Simulation summary

crystal & case & theory & Zn-S Wiberg bond order (bond to the leaving group) & intrinsic atomic orbital charge on the central Zn [e] & intrinsic atomic orbital charge on the leaving S [e] & Zn-Br Wiberg bond order (new bond) \\
\hline
third intermediate in the aqueous oxidation of the Zn-S bond of Zn(OH)(H2O)2-SH (a cluster model of ZnS) by Br2 & 3 further explicit waters, etchant at 1 mol/L, multistep oxidation; at this point: with the bond whole and a new group other than water on the metal after the oxidant has split & ωB97M-V/SMD//B3LYP-D4 & 0.31 & 1.43 & -0.61 & 0.25 \\